Compound & Space group & Theory & Shear modulus [GPa] & Young's modulus [GPa] \\
\hline
GaAlS$_{3}$ & Cmc2$_{1}$ & r²SCAN+rVV10 & 26 & 67 \\
Zr$_{2}$SnO$_{5}$ & P2$_{1}$ & DFT (r2SCAN) & 60 & 149 \\
Cu$_{2}$Cd$_{4}$ZnInS$_{8}$ & P-42m & DFT (r2SCAN) & 19 & 53 \\
HgW$_{4}$S$_{8}$ & Amm2 & DFT (r2SCAN) & 18 & 44 \\
RaAg$_{2}$GeS$_{4}$ & Ama2 & r²SCAN+rVV10 & 17 & 47 \\
Hf$_{8}$CN$_{4}$ & R-3m & DFT (r2SCAN) & 104 & 267 \\
NaSi3BO8 & P-1 & r²SCAN+rVV10 & 47 & 117 \\